Computed values

r2SCAN+rVV10 gives Ba3 La1 S4 in P2/c a pressure coefficient of the highest-frequency mode of 5.4 cm-1/GPa, a Grüneisen constant of the highest-frequency vibration of 1.23, a minimum Grüneisen coefficient of vibrational modes with wavenumbers of at least 50 cm-1 of 0.1 and a bulk modulus (K) of 55 GPa.

DFT (r2SCAN) gives O1 Sc1 Ti1 in P4/nmm (remark: In frozen waves, with the same functional and other k-points, the mode nearest to the one at 277 cm⁻¹ lies at 264, so that frequency is doubtful) a pressure coefficient of the highest-frequency mode of 4.8 cm-1/GPa, a Grüneisen constant of the highest-frequency vibration of 1.67, a minimum Grüneisen coefficient of vibrational modes with wavenumbers of at least 50 cm-1 of 0.56 and a bulk modulus (K) of 147 GPa.